Calculated properties

With HSE06 on r²SCAN geometries, we obtain for an O atom (bonded to 1 Ga and 3 Zn; 3.05 Å from the defect) at an O vacancy holding two H (charge 0; as two H on metals; the missing O was bonded to 2 In, 1 Ga and 1 Zn; nearest metals Ga at 1.7 Å, Zn at 2.0 Å, In at 2.2 Å, In at 2.6 Å and Zn at 3.3 Å) in amorphous InGaZnO4 cooled from the melt at 3 K/ps (remark: such values missed their lab check; a learned potential made the glass) a nuclear quadrupole coupling constant C_Q of ¹⁷O of 2.55 MHz.